Calculated properties

[r2SCAN] post-perovskite MgSiO3: lattice thermal conductivity along the a axis at 300 K from the Boltzmann transport equation with r2SCAN = 25.45 W/(m K), b-axis lattice thermal conductivity at 300 K from the Boltzmann transport equation with r2SCAN = 9.96 W/(m K), lattice contribution to the c-axis thermal conductivity at 300 K from Boltzmann transport theory at the r2SCAN level = 15.89 W/(m K), r2SCAN BTE mean free path Λ_50 at 50% thermal conductivity accumulation at 300 K = 12.2 nm, direction-averaged phonon thermal conductivity of the isotopically pure crystal at 300 K from the Boltzmann transport equation with r2SCAN = 17.43 W/(m K), Γ_4ph/Γ_total of heat-carrying phonons at 300 K (r2SCAN, BTE) = 9.1 % [expt.: MgSiO3 (enstatite, Pbca): thermal conductivity 4.47 W/(m K) (293 K), thermal conductivity 4.34 W/(m K) (293 K)]
[r2SCAN] Sc2B3O (space group #166), (0001) surface: work function Φ = 5.64 eV
[r2SCAN] YSbS3 (space group Pnma), (100) surface: valence band maximum below the vacuum level = 5.85 eV
[r2SCAN] CaLaMg2Au3Te2 (space group P4/nmm): net magnetic moment μ = 0.00 μB/atom
[HSE06] ThZr3O8 (space group #111): calculated direct gap E_g^dir = 5.18 eV
[HSE06, with r2SCAN's spin-orbit correction] MgGeAs2 (space group I-42d), wavelength: 670, thickness: 2500, diameter: 30, bias: 5, gap: HSE06, bands: semilocal: calculated photodiode band gap = 1.52 eV
[r2SCAN] h-MgO, non-spin-polarized: mass density = 3.04 g/cm^3, energy of cohesion = 5.19 eV/atom [expt.: MgO (Fm-3m): density 3.5 g/cm³ (pore-free); MgO (cubic, Fm-3m): cohesive energy 5.17 eV per atom (atomization enthalpy at 298 K, thermochemical cycle)]
[PBEsol] Na3W2O7 (space group #36): formation enthalpy = -2.15 eV/atom